Task: estimate the PET-OMAD-S (machine-learned potential) result for ordered Cd₀.₈Hg₀.₂S (P3m1) (P3m1-type order, 20% pairs of dissimilar atoms).
Answer: formation enthalpy -0.54 eV per atom

Q: What does PBE give for Ir3NiSi8 (Pmmm)?
A: The formation enthalpy is -0.47 eV per atom.

Task: estimate the r²SCAN result for Ni₄N (Pm3̄m) (remark: doubtful: it includes the strain energy of another functional's geometry).
Answer: formation enthalpy 0.07 eV per atom

Task: estimate the r²SCAN result for ordered SrZr₀.₅Ti₀.₅O₃ (P4/mmm).
Answer: formation enthalpy -3.52 eV per atom